{"compound": "Cs2InTlH6", "space_group": "Fm-3m", "method": "DFT-r2SCAN", "calculated band gap Eg [eV]": 0.4}
{"compound": "TiHfSr₂O₆", "space_group": "P4/mbm", "method": "SevenNet-l3i5 (machine-learned potential)", "volume per atom [A^3/atom]": 13}
{"compound": "InSe", "space_group": "P63/mmc", "method": "PBE+rVV10L", "electronic density of states near the Fermi level (within about 0.2 eV) [states/eV per atom]": 0.355}
{"compound": "In₅P₂As₂Sb", "space_group": "Imm2", "system": "+3% biaxial strain in the (001) plane", "method": "DFT-PBE", "maximum distance from P to its first-shell neighbors [Å]": 2.656, "strain component in the direction normal to (001) [%]": -3.243}
{"compound": "SrWO4", "space_group": "I41/amd", "method": "PET-MAD-S 1.6 (machine-learned potential)", "volume per atom [A^3/atom]": 17}
{"compound": "ordered Ge₀.₅Si₂.₅N₄", "space_group": "I-4", "system": "+2% biaxial strain in the (001) plane", "method": "DFT-PBEsol", "strain energy per atom [meV atom⁻¹]": 8.271, "mean in-plane stress σ∥ (positive = tensile) [GPa]": 6.790}
{"compound": "Rb₄GeS₄", "space_group": "P-43m", "system": "-4.5% biaxial strain in the (001) plane, other dimensions held", "method": "DFT-PBEsol", "strain energy per atom [meV atom⁻¹]": 20.01, "mean in-plane stress σ∥ (positive = tensile) [GPa]": -2.574}
{"compound": "SnNbPb₂O₆", "space_group": "P4/mmm", "method": "DFT-PBEsol", "electronic density of states near the Fermi level (within about 0.2 eV) [states/eV per atom]": 0.334}
{"compound": "Zr3Hf2O10", "space_group": "I4/mmm", "system": "at 1.5 GPa", "method": "DFT-PBEsol", "calculated minimum direct band gap [eV]": 3.560}
{"compound": "NiIrSi₂", "space_group": "Pmn2₁", "system": "+1.5% biaxial strain in the (001) plane", "method": "DFT-PBE", "maximum distance from Si to its first-shell neighbors [Å]": 2.792, "strain component in the direction normal to (001) [%]": -1.383}
{"compound": "Ta₂ScLaO₈", "space_group": "Cm", "method": "DFT-PBE", "calculated band gap Eg [eV]": 3.4}
{"compound": "K2S3", "space_group": "Cmc21", "system": "+1.5% biaxial strain in the (001) plane", "method": "DFT-PBEsol", "minimum optical phonon frequency ω_min at the Γ point (imaginary modes negative) [1/cm]": 62.57}